DSH predicts that the neutral V(O) defect (site 3 of 3) in orthorhombic CaMg3O4 in Pmmm, no. 47 (32-atom cell) has a computed energy gap between occupied and unoccupied states of 4.315 eV.
DFT (r2SCAN) predicts that Au substituting for Ga in α-Ga2O3 in R-3c (6.25% Au) has a computed energy gap between occupied and unoccupied states of 1.219 eV.
hybrid DFT (HSE06) gives trigonal ordered Rb0.5K0.5SnBi in P3m1, no. 156 a computed energy gap between occupied and unoccupied states of 0.153 eV.
PBEsol+D3 gives Ga substituting for In in BaInSnH in P3m1 (11.1% Ga) a computed energy gap between occupied and unoccupied states of 0.193 eV.
hybrid DFT (HSE06) predicts that the neutral V(Ge) defect (site 3 of 3) in monoclinic SnGe3Si10 in Cm, no. 8 (28-atom cell) has a computed energy gap between occupied and unoccupied states of 0.000 eV.
DFT-PBEsol gives the neutral V(S) defect in orthorhombic Y2SSe2 in Cmcm, no. 63 (30-atom cell) (remark: doubtful: the moment doesn't fit the electron count, so bands are partly filled on this k-mesh) a computed energy gap between occupied and unoccupied states of 0.000 eV.
DFT (LDA) gives the Cr(Si) defect in BC8 Si (1 in 64) (remark: doubtful: the moment doesn't fit the electron count, so bands are partly filled on this k-mesh) a computed energy gap between occupied and unoccupied states of 0.000 eV.
DFT-PBEsol predicts that the neutral V(Se) defect (site 5 of 7) in trigonal ordered Cd0.875Hg0.125Se0.875Te0.125 in P3m1, no. 156 (48-atom cell) has a computed energy gap between occupied and unoccupied states of 0.000 eV.
hybrid DFT (HSE06) predicts that a neutral Sb vacancy in AgSnSb in F-43m (24-atom cell) has a computed energy gap between occupied and unoccupied states of 0.000 eV.
DFT-PBEsol predicts that the Sb(Mg) defect in wurtzite-stannite MgCu2SiS4 (1 in 4) has a computed energy gap between occupied and unoccupied states of 0.259 eV.
DFT (r2SCAN) gives As substituting for Ge in Si2GeSn in P-3m1 (1 in 8) a computed energy gap between occupied and unoccupied states of 0.000 eV.
DD-RSH-CAM gives Mo substituting for V in ScAgV2O7 in C2 (1 in 6) a computed energy gap between occupied and unoccupied states of 3.105 eV, a net spin magnetisation per cell of 1 μ_B and a largest on-site spin moment of 0.807 μ_B.
hybrid DFT (HSE06) predicts that the neutral V(Ta) defect in orthorhombic InTaO4 in Cmmm, no. 65 (24-atom cell) (remark: doubtful: the run may have ended in a false, metastable or unconverged electronic or spin state) has a computed energy gap between occupied and unoccupied states of 0.000 eV.
rVV10 gives the neutral In(S) defect (site 2 of 4) in rhombohedral ordered In0.25Ga0.75S in R3m, no. 160 (32-atom cell) (remark: doubtful: the moment doesn't fit the electron count, so bands are partly filled on this k-mesh) a computed energy gap between occupied and unoccupied states of 0.000 eV.
HISS gives the Si(Ga) defect in tetragonal Na3GaI4 in I4/mmm, no. 139 (1 in 4) a computed energy gap between occupied and unoccupied states of 0.000 eV.
hybrid DFT (HSE06) predicts that Cd substituting for Ga (site 3 of 4) in Ga7AsSb6 in Imm2 (1 in 14) has a computed energy gap between occupied and unoccupied states of 0.000 eV.
DFT (r2SCAN) gives the Cd(Cu) defect in monoclinic ordered CuInS1.5Te0.5 in C2, no. 5 (1 in 8) a computed energy gap between occupied and unoccupied states of 0.000 eV.
r2SCAN+SOC gives the Sn(Ga) defect (site 2 of 5) in triclinic In2Ga5As2Sb5 in P1, no. 1 (1 in 10) a computed energy gap between occupied and unoccupied states of 0.000 eV.
DFT (LDA) predicts that the Cd(Ga) defect (site 2 of 3) in orthorhombic Ga2AlSb3 in Pmm2, no. 25 (1 in 8) has a computed energy gap between occupied and unoccupied states of 0.000 eV.
DD-RSH-CAM predicts that the Se(Br) defect in trigonal Cs3Cl2Br in P-3m1, no. 164 (1 in 4) has a computed energy gap between occupied and unoccupied states of 3.734 eV, a net spin magnetisation per cell of 1 μ_B and a largest on-site spin moment of 0.541 μ_B.
optB88-vdW gives the neutral Sb(In) defect in tetragonal InSbTe2 in P4/mmm, no. 123 (32-atom cell) a computed energy gap between occupied and unoccupied states of 0.000 eV.
optB88-vdW predicts that trigonal In2Ga4As3Sb3 in P31m, no. 157 has a computed energy gap between occupied and unoccupied states of 0.000 eV.
hybrid DFT (HSE06) predicts that Pd substituting for Cu in stannite Cu2CdSnSe4 in I-42m (1 in 8) has a computed energy gap between occupied and unoccupied states of 0.000 eV.
DFT-PBEsol predicts that triclinic In3Ga3AlSb7 in P1, no. 1 has a computed energy gap between occupied and unoccupied states of 0.000 eV.
DFT (LDA) predicts that the neutral V(In) defect (site 3 of 4) in orthorhombic In4Ga2PAs5 in Pmm2, no. 25 (24-atom cell) has a computed energy gap between occupied and unoccupied states of 0.000 eV.
hybrid DFT (HSE06) predicts that the In(Hg) defect (site 5 of 5) in monoclinic Hg5Zn2Se2Te5 in Cm, no. 8 (1 in 15) has a computed energy gap between occupied and unoccupied states of 0.000 eV.
sX-LDA gives the neutral V(As) defect (next to 4 In) in trigonal ordered In0.75Al0.25P0.5As0.5 in P3m1, no. 156 (32-atom cell) a computed energy gap between occupied and unoccupied states of 0.000 eV.
DFT-PBEsol predicts that the neutral V(B) defect (3-fold site) in triclinic CaB2O4 in P1, no. 1 (28-atom cell) has a computed energy gap between occupied and unoccupied states of 1.088 eV.
hybrid DFT (HSE06) gives Ge substituting for P (site 1 of 2) in Al2NP in Cm (1 in 8) a computed energy gap between occupied and unoccupied states of 0.000 eV.
hybrid DFT (HSE06) gives Ge substituting for Ga (site 2 of 3) in Ga3AlAs2Sb2 in P1 (1 in 12) a computed energy gap between occupied and unoccupied states of 0.000 eV.
hybrid DFT (HSE06) gives the Mo(Ag) defect in cubic AgBC4N4 in P-43m, no. 215 (1 in 4) (remark: doubtful: the run may have ended in a false, metastable or unconverged electronic or spin state) a computed energy gap between occupied and unoccupied states of 0.441 eV.
DFT-PBEsol gives the Mo(Pt) defect in tetragonal PtS in P4_2/mmc, no. 131 (25% Mo) (remark: doubtful: the cells may differ in a second way, such as a distortion that only some of them made, so their differences needn't come from the stated change) a computed energy gap between occupied and unoccupied states of 0.000 eV.